compound & functional & shortest Zr-Zr distance [Å] \\
\hline
[1-210]-tilt symmetric grain boundary on (10-15) in hcp-Zr & r²SCAN & 2.76 \\